DFT results

formula; space group; system; theory; result
Cu5Si (pentacopper silicide); #155; -; r2SCAN meta-GGA; electronic density of states near the Fermi level (within about 0.2 eV) 0.273 states/eV per atom
PtAl; C2/m; -; GGA-PBEsol; "electronic density of states near the Fermi level (within about 0.2 eV) 0.187 states/eV per atom; Fermi velocity averaged over the Fermi surface 7.705 10⁵ m/s; direction-averaged Drude plasma frequency 4.874 eV; product of resistivity and electron mean free path, averaged over directions 18.65 10⁻¹⁶ Ω m²; energy difference ΔE with respect to the P213 phase 68.51 meV atom⁻¹"
Ta3Mo3Sb2; #155; -; HISS; electronic density of states near the Fermi level (within about 0.2 eV) 0.346 states/eV per atom
Y2ZrAg3; #164; -; N12; electronic density of states near the Fermi level (within about 0.2 eV) 1.254 states/eV per atom
TiNbWAg; #47; using the TiNbWRu cell parameters; HSE06 hybrid DFT; "electronic density of states near the Fermi level (within about 0.2 eV) 0.685 states/eV per atom; Fermi velocity averaged over the Fermi surface 4.522 10⁵ m/s"
Zn4SnTe5; #166; -; DFT-LDA; electronic density of states near the Fermi level (within about 0.2 eV) 0.294 states/eV per atom
VMoNbS6; #8; -; r2SCAN+D3(BJ); electronic density of states near the Fermi level (within about 0.2 eV) 0.355 states/eV per atom
MgSc2ZrO; #123; -; r2SCAN meta-GGA; "electronic density of states near the Fermi level (within about 0.2 eV) 0.625 states/eV per atom; direction-averaged Drude plasma frequency 3.640 eV; ab-plane unscreened plasma frequency 3.344 eV; ω_p ∥ c 4.170 eV; product of resistivity and electron mean free path, averaged over directions 14.63 10⁻¹⁶ Ω m²; product of resistivity and electron mean free path in the ab plane 17.18 10⁻¹⁶ Ω m²"